DFT results

At the r²SCAN level, YHfCo2Zn [Imm2] shows a mean spins by Hirshfeld partitioning (Co) of 0.84 μB. At the r²SCAN level, the Mössbauer signal from 193Ir nuclei in TaNiIrZn [I-4m2] shows an iridium quadrupole splitting Δ of -1.85 mm/s, a zz component of the Ir electric-field-gradient tensor in its principal axis system of -12.0 ×10²¹ V/m² and an Ir-site field-gradient asymmetry parameter of 0.00.